First-principles data

HSE06 gives yttrium scandium gallium carbide (YSc2GaC) (P4/mmm) an elastic constant C33 of 231.2 GPa, an elastic constant C44 of 74.98 GPa, a Poisson's ratio (Hill average) of 0.163, a longitudinal speed of sound in a polycrystal of 6.963 km/s, a transverse speed of sound in a polycrystal of 4.418 km/s and an elastic Debye temperature of 537.6 K. optPBE-vdW predicts that intermetallic Ir5Ag (P4/mmm) has an elastic constant C33 of 340.6 GPa, an elastic constant C44 of 118.9 GPa, a Poisson's ratio (Hill average) of 0.282, a longitudinal speed of sound in a polycrystal of 4.664 km/s, a transverse speed of sound in a polycrystal of 2.569 km/s and an elastic Debye temperature of 343.7 K. r2SCAN gives AlBAs2 (R3m) an elastic constant C33 of 237.3 GPa, an elastic constant C44 of 52.94 GPa, a Poisson's ratio (Hill average) of 0.225, a Vickers hardness (empirical estimate) of 9.541 GPa, a longitudinal speed of sound in a polycrystal of 6.455 km/s and a transverse speed of sound in a polycrystal of 3.844 km/s. PBEsol predicts that intermetallic ScHfBi (P4/nmm) has an elastic constant C33 of 158.6 GPa, an elastic constant C44 of 22.55 GPa, a Poisson's ratio (Hill average) of 0.344, a longitudinal speed of sound in a polycrystal of 3.482 km/s, a transverse speed of sound in a polycrystal of 1.700 km/s and an elastic Debye temperature of 199.0 K.